First-principles data

- rhombohedral BiScTe3 (R3m, rhombohedral): r2SCAN meta-GGA harmonic average of the effective mass of holes over crystal directions 0.353 m0
- MgAl2Se4 (Ima2), C2 order: BEEF-vdW harmonic average of the effective mass of holes over crystal directions 0.866 m0, maximum zone-centre phonon frequency ω_max of the modelled cell 397.7 cm⁻¹, energy relative to the P-42m ordering 28.61 meV per atom